DFT results

CuAlI4 (space group I-4) by N12 → shear modulus (Hill average) 4.24 GPa, Young's modulus (Hill average) 9.17 GPa, elastic constant C11 8.19 GPa, elastic constant C12 -2.26 GPa, elastic constant C13 3.73 GPa
YbPdCu4 (space group F-43m) by r2SCAN+SOC → calculated band gap 0.00 eV [experiment: band gap = 0 eV (a metal, no gap)]